DFT results

The (010) surface of SmCoO3 (space group Pnma) (ending in half a plane of Co over O) was studied in r²SCAN+U (remark: 4f levels left out), where its energy of occupied surface states above the valence band maximum equals 0.38 eV and its isotropic part of the surface stress tensor (positive for tension) equals -1.3 N/m.

LaV3O9(001) (space group P21/m, monoclinic) (top layer 2 O, then VO) was studied in DFT (r2SCAN), where its energy of occupied surface states above the valence band maximum equals 0.10 eV and its isotropic part of the surface stress tensor (positive for tension) equals 1.2 N/m.

Within r²SCAN+U, KNiGa2(PO4)3·2H2O(20-1) (space group C2/c, monoclinic) (top layer O, then O, O and O) is found to have an energy of occupied surface states above the valence band maximum of 0.50 eV, a depth of empty surface states below the conduction band minimum of 0.75 eV and an isotropic part of the surface stress tensor (positive for tension) of 2.1 N/m.

BaSe3(100) (space group P-421m, tetragonal) (top layer Se, then BaSe) was studied in r²SCAN+rVV10, where its energy of occupied surface states above the valence band maximum equals 0.28 eV and its isotropic part of the surface stress tensor (positive for tension) equals 0.4 N/m.

Within r²SCAN+rVV10, BaS3(100) (space group P-421m, tetragonal) (top layer S, then BaS) is found to have an energy of occupied surface states above the valence band maximum of 0.35 eV and an isotropic part of the surface stress tensor (positive for tension) of 0.4 N/m.

YCrS3(121) (space group Pnma, orthorhombic) (top layer 3 S, then S) was studied in DFT (r2SCAN), where its energy of occupied surface states above the valence band maximum equals 0.58 eV and its isotropic part of the surface stress tensor (positive for tension) equals 1.0 N/m.

Within DFT (r2SCAN), the (010) surface of MoTe2O7 (space group P21/c) (ending in O over O, Te, O and MoO) is found to have an energy of occupied surface states above the valence band maximum of 0.41 eV and an isotropic part of the surface stress tensor (positive for tension) of 0.4 N/m.

Ca2NF(210) (space group Fd-3m, cubic) (top layer Ca, then Ca2N2F2) was studied in DFT (r2SCAN), where its energy of occupied surface states above the valence band maximum equals 0.57 eV, its depth of empty surface states below the conduction band minimum equals 1.45 eV and its isotropic part of the surface stress tensor (positive for tension) equals 0.3 N/m.

Within DFT (r2SCAN), RbLiO(102) (space group Pnma, orthorhombic) (top layer Li, then Rb) is found to have an energy of occupied surface states above the valence band maximum of 0.34 eV, a depth of empty surface states below the conduction band minimum of 1.37 eV and an isotropic part of the surface stress tensor (positive for tension) of 0.4 N/m.

SrGeO3(012) (space group P21/c, monoclinic) (top layer O, then 3 O) was studied in DFT (r2SCAN), where its energy of occupied surface states above the valence band maximum equals 0.24 eV and its isotropic part of the surface stress tensor (positive for tension) equals 0.6 N/m.

LaSi3N5(010) (space group P212121, orthorhombic) (top layer N, then Si) was studied in DFT (r2SCAN), where its energy of occupied surface states above the valence band maximum equals 0.46 eV, its depth of empty surface states below the conduction band minimum equals 0.58 eV and its isotropic part of the surface stress tensor (positive for tension) equals -1.5 N/m.

Within r²SCAN+rVV10, Ba8Sb4H2O(101) (space group I4/mmm, tetragonal) (top layer a half layer of BaO, then Ba) is found to have an energy of occupied surface states above the valence band maximum of 0.19 eV and an isotropic part of the surface stress tensor (positive for tension) of 0.2 N/m.

Within DFT (r2SCAN), CdSiN2(100) (space group Pna21, orthorhombic) (top layer N, then CdSi) is found to have an energy of occupied surface states above the valence band maximum of 0.29 eV, a depth of empty surface states below the conduction band minimum of 0.17 eV and an isotropic part of the surface stress tensor (positive for tension) of -0.2 N/m.

Within r²SCAN+rVV10, ordered Ba0.75Sr0.25S(110) (space group P4/mmm, tetragonal) (top layer Ba3SrS4, then Ba3SrS4) is found to have an energy of occupied surface states above the valence band maximum of 0.19 eV and an isotropic part of the surface stress tensor (positive for tension) of 0.8 N/m.

The (001) surface of Cu3Nb2O8 (space group P-1) (ending in half a plane of Cu over O) was studied in DFT (r2SCAN), where its energy of occupied surface states above the valence band maximum equals 0.18 eV and its isotropic part of the surface stress tensor (positive for tension) equals 0.1 N/m.

Within r²SCAN+U, the (001) surface of Sr2Mn(PO4)(P2O7) (space group P21/c) (ending in half a plane of O over half a plane of O and P) is found to have an energy of occupied surface states above the valence band maximum of 0.15 eV, a depth of empty surface states below the conduction band minimum of 0.22 eV and an isotropic part of the surface stress tensor (positive for tension) of 2.2 N/m.